Q: What does ωB97M-V//ωB97X-D3(BJ) give for the gas-phase dissociative ionization e⁻ + SiMe3(acac) → SiMe2(acac) + CH3⁺ + 2 e⁻ (acac: acetylacetonato) (remark: not checked against measurements)?
A: The reaction threshold energy from thermochemistry at 0 K is 11.60 eV.

Task: estimate the PBEsol on r²SCAN+rVV10 geometries result for w-Al₀.₉₁₇Ga₀.₀₈₃N with a 180° domain wall on (101̄0) (the zigzag inversion boundary IDB*, one random arrangement of 216 sites) (remark: not checked against measurements).
Answer: domain wall energy per unit area 257 mJ/m² and mean ΔEDW,mig (flat wall, single step) 511 mJ/m²

Q: What does LAK give for Al₅W [P6₃22, No. 182] (r2SCAN structure)?
A: The a-axis ρ₀λ figure of merit in the constant-mean-free-path approximation is 22.5 ×10⁻¹⁶ Ω m², the (ρ₀λ)_c, constant mean free path is 28.7 ×10⁻¹⁶ Ω m² and the ρλ product (constant mean free path, from the direction-averaged conductivity) is 24.2 ×10⁻¹⁶ Ω m².

Q: What does DFT (PBEsol) give for lanthanum-doped TiO₂ anatase (2 La in place of titanium and 1 vacant oxygen site in 16 formula units) (lowest arrangement found, stress-free, space group P1, the ideal anatase cell's axes a ≤ b, single domain at 0 K and fixed strain) (remark: the same calculation in r2SCAN+rVV10 missed its lab check; the anatase cell is partly reconstructed; functionals give different space groups; seems to include a switch that may be irreversible; the cell is polar, so this may be a frozen ferroelectric's response)?
A: The effective k value along a over ±1 MV/cm is 90.7, the dielectric polarisation induced along a by a 1 MV cm⁻¹ field in the lower-permittivity sense is 6.46 μC/cm², the volumetric energy density on charging to 1 MV cm⁻¹ in the dielectrically stiffer sense along a is 3.25 J/cm³, the ΔPa at E = 1 MV/cm (softer polarity) is 9.42 μC/cm² and the ESD at 1 MV/cm along a (softer bias polarity) is 3.58 J/cm³.

Task: estimate the r²SCAN+rVV10 result for indium-doped Ga₀.₇₅Sc₀.₂₅N, rocksalt phase, doping level 16.7% of cation sites (stress-free, one quasi-random Ga28Sc12In8N48 cell).
Answer: volume per cation 20.85 Å³

Task: estimate the transition-state theory on rev-vdW-DF2//r²SCAN+rVV10 result for the reaction [C5H4N]* + Hf(NMe2)4 → NMe2* + [C5H4N]Hf(NMe2)3* (Hf(NMe2)4 = tetrakis(dimethylamido)hafnium) at a full inhibitor layer of pyridine (bound by pyridine → C5H4N* + ½ H2; 4.7 per nm²) on clean Cu(111) surface (1.48 nm² cell, gas at 10 Pa) (remark: not checked against measurements; a surface atom is drawn up, over an unknown barrier; from a constrained structure, not a true saddle; the final products' energy is unknown; with estimated vibrations).
Answer: log10 of the net turnover frequency in s⁻¹ at 150 °C, neglecting competing reactions -33.1, log10 of the net turnover frequency in s⁻¹ at 250 °C, neglecting competing reactions -27.8 and log10 of the net turnover frequency in s⁻¹ at 350 °C, neglecting competing reactions -24.2

Task: estimate the B2GP-PLYP-D3(BJ)//ωB97X-D3(BJ) result for the dissociative attachment process e + RhCl(CO)₃ → Cl + Rh(CO)₃⁻ in the gas phase (remark: not checked against measurements).
Answer: reaction threshold energy from thermochemistry at 0 K 0.89 eV

Task: estimate the ωB97X-D3(BJ) result for gaseous InCl(NMe2)2 (name: chlorobis(dimethylamido)indium).
Answer: In–Cl separation 2.329 Å, distance between the central In atom and a coordinating N atom 1.988 Å, Cl-In-N bond angle 114 deg and N–In–N angle 131 deg

Task: estimate the r2SCAN meta-GGA result for interstitial F in amorphous In-Ga-Zn oxide (In:Ga:Zn = 4:1:1) (at a site where it rests at charge -1 as a fluoride ion, with F bonded to In at 2.16 Å, In at 2.26 Å, In at 2.38 Å, Fermi level at the conduction band minimum, against ½F2) (remark: a learned potential made the glass; not checked against measurements; one site in one model).
Answer: defect formation energy, q = -1 -2.84 eV

Q: What does r²SCAN + Boltzmann transport with electron-phonon scattering give for nickeline (NiAs) [P63/mmc] (remark: this method missed its lab check on Hall coefficients for a constant mean free path; the lattice has imaginary phonons at 295 K in one or more functionals)?
A: The 295 K ordinary Hall coeff. (low field, B along a, − for electrons, + for holes) is -0.238 ×10⁻¹⁰ m³/C, the ordinary Hall coefficient R0 in the low-field limit (T = 295 K, H ∥ c, negative for electrons) is -1.43 ×10⁻¹⁰ m³/C, the ordinary RH at 295 K (low-field limit, directional average, negative if electron-like) is -0.634 ×10⁻¹⁰ m³/C and the 295 K Hall mobility calculated from directional means (phonon scattering only) is 4.3 cm2/V·s.

Task: estimate the PBE0-D3(BJ)/SMD//B3LYP-D4 with no outer waters result for the aqueous conversion of [TiO(HPO4)(H2O)4] (distorted octahedral, singlet, ligand bound by 1 phosphoryl O, protonated at phosphoryl O) to [Ti(HPO4)(OH)2(H2O)2] (octahedral, singlet, ligand bound by 2 phosphoryl O, protonated at phosphoryl O) (balanced by liquid water; ligand, in any protonation state: phosphate) (remark: not checked against measurements).
Answer: change in standard Gibbs free energy at 25 °C -11.1 kJ mol⁻¹

Q: What does r²SCAN-D4//PBE0-D3(BJ) give for the gas-phase reaction BH2(tBu) → BH + isobutane (remark: not checked against measurements; the program warned about an electronic state)?
A: The enthalpy of reaction at 298 K is 365.6 kJ mol⁻¹.